hybrid DFT (HSE06) gives the Y-Zr pair (Y_Hf–Zr_Hf) in monoclinic HfO2 [P21/c] (charge +1, spin 1, about C1 symmetry, nucleus: Hf with 7 O at 2.08 to 2.15 Å, 2.15 Å from the atom with the most spin) (remark: the isotropic part lacks core polarization) a principal ¹⁷⁷Hf hyperfine value (smallest in size) of -20.6 MHz, a principal ¹⁷⁷Hf hyperfine value (middle in size) of -20.9 MHz and a principal ¹⁷⁷Hf hyperfine value (largest in size) of -21.3 MHz.
hybrid DFT (HSE06) gives Zn on Hf's site in HfZrO4 [Pc] (polar orthorhombic phase, Hf and Zr in alternate (001) planes, charge -1, spin 1/2, about C1 symmetry, nucleus: Hf with 7 O at 2.03 to 2.27 Å, 4.69 Å from the atom with the most spin) (remark: this charge is never the stable one; the isotropic part lacks core polarization) a principal ¹⁷⁷Hf hyperfine value (smallest in size) of 2.25 MHz, a principal ¹⁷⁷Hf hyperfine value (middle in size) of 2.30 MHz and a principal ¹⁷⁷Hf hyperfine value (largest in size) of 5.03 MHz.
hybrid DFT (HSE06) predicts that Mn substituting for Hf (Mn_Hf) in zircon-type HfSiO4 (charge +2, spin 5/2, about Cs symmetry, nucleus: Hf with 8 O at 2.07 to 2.34 Å, 3.37 Å from the atom with the most spin) (remark: hardly checked against measurements for such a metal; the isotropic part lacks core polarization) has a principal ¹⁷⁷Hf hyperfine value (smallest in size) of 1.74 MHz, a principal ¹⁷⁷Hf hyperfine value (middle in size) of 1.83 MHz and a principal ¹⁷⁷Hf hyperfine value (largest in size) of 2.44 MHz.